We ran r2SCAN+rVV10 on a-Al₀.₄₅Y₀.₂₄Si₀.₁₉Hf₀.₁₂O₁.₆₅₅ (remark: a learned potential made the glass) and found that its average Born effective charge of Al is 2.81 e, its average Born effective charge of Hf is 4.52 e, its average Born effective charge of O is -2.00 e, its average Born effective charge of Si is 3.24 e and its average Born effective charge of Y is 3.69 e.